Simulation summary

| formula | case | functional | r(Ge-O), bond formed, in the product geometry [Å] | r(H-O), bond formed, in the product geometry [Å] |
|---|---|---|---|---|
| α-cristobalite SiO2(101) with 4.9 single silanols per nm² | reaction O-GeH3* + O3 → O-GeH2(OOOH)* (oxidant's insertion; following O-H* + Ge2H6 → O-GeH3* + GeH4; the grafted Ge is bonded to one O of the surface; GeH3 = germyl), 1.63 nm² cell | r2SCAN+rVV10 | 1.82 | 0.97 |